Relaxed structures from a DFT study of the gas-phase protolysis SiH(N(CH3)2)3 + CH3OH → SiH(N(CH3)2)2(OCH3) + HN(CH3)2

They can include metastable forms and fragments. Learned potentials proposed many of the starting structures.

A free molecule (5 C, 16 H, 2 N, 1 O and 1 Si atoms, singlet), relaxed in ωB97X-D3(BJ):
25
pbc="F F F"
C 0.378 -2.476 0.685
H 0.577 -1.972 1.648
H 0.199 -3.544 0.881
H 1.28 -2.384 0.055
O -0.758 -1.937 0.037
Si -0.808 -0.353 -0.426
H -1.999 -0.294 -1.308
N -0.859 0.59 1.005
C -1.474 0.113 2.228
H -0.829 0.319 3.103
H -1.644 -0.971 2.175
H -2.451 0.601 2.416
C -0.665 2.028 0.981
H -0.237 2.341 0.019
H -1.618 2.573 1.124
H 0.025 2.349 1.784
N 0.517 0.197 -1.356
C 0.524 0.118 -2.803
H 0.833 1.08 -3.253
H 1.219 -0.662 -3.172
H -0.482 -0.122 -3.179
C 1.804 0.531 -0.78
H 2.584 -0.203 -1.064
H 2.149 1.527 -1.118
H 1.737 0.55 0.317
